First-principles data

| Crystal | Case | Functional | Remark | Result |
|---|---|---|---|---|
| wurtzite AlN | Hf dopant on an Al site, charge +1, atom: N with 3 Al at 1.89 to 1.91 Å and 1 Hf at 2.02 Å, 2.0 Å from the defect | r2SCAN ΔSCF | such values missed their lab check | N 1s binding energy shift with respect to the pristine bulk 0.62 eV; initial-state N 1s binding-energy shift with respect to the pristine crystal 0.80 eV; final-state relaxation contribution to the N 1s BE shift from the perfect-lattice value -0.18 eV |
| reaction vtms* → Si(CH3)3* + CH2CH* on Al-terminated θ-CuAl2(001) | vtms: vinyltrimethylsilane, SiC5H12 | r2SCAN+rVV10//rev-vdW-DF2 | not checked against measurements | ΔE of reaction with adsorbates at infinite separation 0.11 eV |